DFT results

* Im-3m Mo(110) on Fm-3m NbN(100), fit 2: r²SCAN+rVV10 W_sep 3.50 J/m^2, minimum atom–atom distance between film and substrate 2.17 angstrom, ΔΦ (Mo relative to NbN) 1.55 eV
* NiSi2 (111) contact to ML WSe2: r²SCAN+rVV10 with HSE06 band edges (remark: this method failed a lab check: a barrier's change between two contacts, against spectra) Schottky barrier to the conduction band 0.938 eV, Schottky barrier to the valence band 0.811 eV
* Dy (10-10) (P63/mmc) on a GeSe (100) (Pnma) substrate, coincidence cell 3: r²SCAN+rVV10 with HSE06 band edges (remark: this method failed a lab check: a barrier's change between two metals on one substrate; 4f levels left out) Schottky barrier to the conduction band 0.123 eV, Schottky barrier to the valence band 1.21 eV
* CaSe (100) (Fm-3m) on top of LaCuO2 (01-12) (R-3m): r²SCAN+rVV10 W_sep 0.728 J/m^2, minimum atom–atom distance between film and substrate 2.29 angstrom, interfacial dipole energy 0.612 eV